Computed values

Compound	Symmetry	Theory	Resistivity ρ at 300 K [μΩ·cm]
Zr4BN3	Pm-3m	DFT-r2SCAN	23.5